CrPt2Cd [P4/mmm], +1.2% uniaxial strain along [110] / MACE-MPA-0 (machine-learned potential) / energy relative to the unstrained cell 0.839 meV/atom / uniaxial stress, positive in tension 1.404 GPa
VTiGe2 [No. 25], +1.5% (100) biaxial strain / PET-OMAD-S (machine-learned potential) / energy relative to the unstrained cell 3.901 meV/atom / mean in-plane stress, positive in tension 3.029 GPa